HSE06 run on CaPb₂Hf₃O₉ in Cmmm, no. 65, at 4.5 GPa finished: calculated smallest direct gap = 4.307 eV
SCAN run on CsSrCaO₆Br in R3, no. 146 finished: calculated smallest direct gap = 1.984 eV